- HfW2TiSi4 [No. 6], Al atom occupying a Si lattice site (AlSi) (site 1 of 4), on 1 of 16 sublattice sites: HSE06 near-Fermi-level density of states (DOS, window half-width ≈ 0.4 eV) 0.329 states/eV per atom
- Ti8C3N4 [No. 12]: PBEsol near-Fermi-level density of states (DOS, window half-width ≈ 0.4 eV) 0.329 states/eV per atom
- Pt2Pd8MgInGe2 [No. 139]: v2-sregTM near-Fermi-level density of states (DOS, window half-width ≈ 0.4 eV) 0.615 states/eV per atom
- Fe2CoPt3 [No. 65]: PBEsol near-Fermi-level density of states (DOS, window half-width ≈ 0.4 eV) 0.907 states/eV per atom, electron spin polarization in an energy window around EF -44.33 %, G_Hill 112.6 GPa, Young's modulus (Voigt–Reuss–Hill average) 291.6 GPa, highest spin moment of any atom 3.009 μB, Poisson's ratio (Hill) 0.295
- Mo3B2 [No. 127], Mg atom occupying a Mo lattice site (MgMo) (6-fold site), with 16.7% magnesium: AM05 near-Fermi-level density of states (DOS, window half-width ≈ 0.4 eV) 0.354 states/eV per atom
- Ti2Cr2AlC3 [P63/mmc], Hf substituting for Ti, 8.33% Hf: PBEsol near-Fermi-level density of states (DOS, window half-width ≈ 0.4 eV) 0.560 states/eV per atom, electron spin polarization in an energy window around EF 19.33 %, net spin magnetisation per cell 10.86 μB, highest spin moment of any atom 0.820 μB
- Pt5PdSe12 [No. 12], Br atom occupying a Se lattice site (BrSe) (site 4 of 4), on 1 of 24 sublattice sites: rVV10 near-Fermi-level density of states (DOS, window half-width ≈ 0.4 eV) 0.282 states/eV per atom
- Y3Sc2Sb3 [No. 193], La atom occupying an Y lattice site (LaY), with 16.7% lanthanum: OFR2 near-Fermi-level density of states (DOS, window half-width ≈ 0.4 eV) 0.853 states/eV per atom
- TaW3SSe7 [No. 156]: rVV10 near-Fermi-level density of states (DOS, window half-width ≈ 0.4 eV) 0.227 states/eV per atom
- La2RuPt3As4 [No. 115]: HSE06 near-Fermi-level density of states (DOS, window half-width ≈ 0.4 eV) 0.346 states/eV per atom
- Sc2TiRh5B2 [No. 127], La atom occupying a Sc lattice site (LaSc), on 1 of 8 sublattice sites: SOGGA near-Fermi-level density of states (DOS, window half-width ≈ 0.4 eV) 0.344 states/eV per atom
- Ru2AlSi [No. 123], Pt atom occupying a Ru lattice site (PtRu), on 1 of 16 sublattice sites: HSE06 (remark: doubtful) near-Fermi-level density of states (DOS, window half-width ≈ 0.4 eV) 0.164 states/eV per atom